- Pt2Si (space group P31m, #157), Nb_Pt defect (4-fold site), 1 out of 18: GGA-PBEsol (remark: doubtful: a reported test of magnetic order or of stability may not show what is said of it) ⟨d⟩ from the doped site to its 4 NNs 2.575 Å, change in average atomic volume 1.604 %
- CuGe3As4 (space group Pmn21), Ga substituting for As (site 1 of 3), 1 in 16: r²SCAN ⟨d⟩ from the doped site to its 4 NNs 2.429 Å, change in average atomic volume 0.294 %
- Cu3AsS4 (space group P-43m, #215), Pb_Cu defect, 1 out of 12: GGA-PBEsol ⟨d⟩ from the doped site to its 4 NNs 2.764 Å, change in average atomic volume 5.106 %
- hexagonal-diamond Ge (space group P63/mmc), Li substituting for Ge, 1.39% Li: r²SCAN (remark: doubtful: differences from other cells or methods may come from unequal k-meshes, smearings or other settings) ⟨d⟩ from the doped site to its 4 NNs 2.439 Å
- Zn2SiO4 (space group I-42d, #122), Au_Si defect, 1 out of 4: r²SCAN (remark: doubtful) ⟨d⟩ from the doped site to its 4 NNs 2.016 Å
- Gd2Zr2O7 pyrochlore, P_O defect (next to 4 Gd), 1 out of 28: GGA-PBEsol ⟨d⟩ from the doped site to its 4 NNs 2.653 Å, change in average atomic volume 5.869 %
- Ag2BiAlS4 (space group Pmn21, #31), Pt_Ag defect, 1 out of 8: r²SCAN (remark: doubtful: the cells may differ in a second way, such as a distortion that only some of them made, so their differences needn't come from the stated change) ⟨d⟩ from the doped site to its 4 NNs 2.491 Å
- Au3TaSe4 (space group P-43m, #215), Cd_Au defect, 1 out of 12: r²SCAN ⟨d⟩ from the doped site to its 4 NNs 2.656 Å, change in average atomic volume 2.438 %
- Ni3O4 (space group I41/amd, #141), B_O defect, 1 out of 16: GGA-PBEsol (remark: doubtful: a label or description may not fit the structure that was computed) ⟨d⟩ from the doped site to its 4 NNs 1.612 Å
- wurtzite CdTe (space group P63mc), V substituting for Cd, 1 in 18: r²SCAN (remark: doubtful: the run may have ended in a false, metastable or unconverged electronic or spin state) ⟨d⟩ from the doped site to its 4 NNs 2.741 Å